When a platinum-vacancy complex (V_Si–Pt_Si) in diamond cubic silicon (defect charge of -2) is calculated with r²SCAN (remark: such values missed their lab check; one k-point can split like atoms by about 0.3 eV; the frozen core may make Si's shifts 10 to 20% too large), the ΔEB(Si 2p) relative to the perfect crystal (initial state, mean of 6 atoms 2.6 Å from the defect centre) is -0.36 eV, the ΔEB(Si 2p) relative to the perfect crystal (initial state, mean of 8 atoms 4.0 Å from the defect centre) is -0.67 eV and the ΔEB(Si 2p) relative to the perfect crystal (initial state, mean of 6 atoms 4.6 Å from the defect centre) is -0.37 eV.